Computed values

Crystal  Symmetry  System  Method  Remark  Result
CaSiN2  Pbca  P on Si's site, site 8c at 0.23 0.52 0.81  DD-RSH-CAM  -  (+1/-1) defect level above the top of the valence band 4.69 eV; (+1/-1) defect level below the bottom of the conduction band 0.76 eV
Na2Se2  P63/mmc  (10-11) surface, ending in half a plane of Na over Na and Se, from the bulk band edges  HSE06  -  VBM depth below vacuum 3.74 eV
cubic C (carbon)  Fd-3m  vacancy  DD-RSH-CAM  -  (+2/+1) defect level above the top of the valence band 0.55 eV; (+2/+1) defect level below the bottom of the conduction band 5.02 eV; (+1/0) defect level above the top of the valence band 1.14 eV; (+1/0) defect level below the bottom of the conduction band 4.44 eV; (0/-1) defect level above the top of the valence band 2.23 eV; (0/-1) defect level below the bottom of the conduction band 3.34 eV
delafossite CuRhO2(01-15) slab  R-3m  a half-occupied layer of RhO2 termination above Cu, from the bulk band edges  r²SCAN  -  electron affinity χ 4.38 eV
triclinic Y4Zr3O12  P-1  Zr self-interstitial  DD-RSH-CAM  -  (+4/+3) defect level above the top of the valence band 4.61 eV; (+4/+3) defect level below the bottom of the conduction band 2.54 eV; (+3/+2) defect level above the top of the valence band 4.72 eV; (+3/+2) defect level below the bottom of the conduction band 2.44 eV; (+2/+1) defect level above the top of the valence band 5.38 eV; (+2/+1) defect level below the bottom of the conduction band 1.78 eV
rock-salt LaP  Fm-3m  (110) surface, ending in half a plane of LaP over LaP  r2SCAN+rVV10  -  La surface-atom displacement along the outward normal, referenced to the slab center -0.22 Å; P surface-atom displacement along the outward normal, referenced to the slab center -0.18 Å
orthorhombic BaSc2Te4  Pnma  vacancy on the Te sublattice, site 4c at 0.38 0.25 0.53  r2SCAN+rVV10 with HSE06 band edges  further charges may be stable  (+2/+1) defect level above the top of the valence band 0.95 eV; (+2/+1) defect level below the bottom of the conduction band 0.08 eV; (+1/0) defect level above the top of the valence band 1.02 eV; (+1/0) defect level below the bottom of the conduction band 0.02 eV
4H-carborundum  P6_3mc  defect pair of Ti incorporated on the Si sublattice and the F interstitial  HSE06  -  binding energy (energy cost of separating the pair) for Ti_Si× + F_i• -> (Ti_Si–F_i)• 1.29 eV; binding energy (energy cost of separating the pair) for Ti_Si× + F_i′ -> (Ti_Si–F_i)′ 0.66 eV
Al2Te3  P21/c  -  r2SCAN+rVV10  -  exfoliation energy 13.8 meV/Å^2; E_exf per atom 64 meV/atom; ionization potential of the 2D sheet 5.19 eV
tetragonal NdRh2B2C  I4/mmm  neutral vacancy on the B sublattice, B-rich  r²SCAN  -  E_f 1.03 eV
monoclinic GeIrSe  P2_1  S incorporated on the Se sublattice, site 2a at 0.34 0.26 0.94, in the growth that favours it most  r2SCAN with HSE06 band edges  -  formation energy (E_F = E_g/2) -0.03 eV
Sr2Ti2Sb2OF2  I4/mmm  -  r²SCAN  -  formation energy from the elements -2.48 eV/atom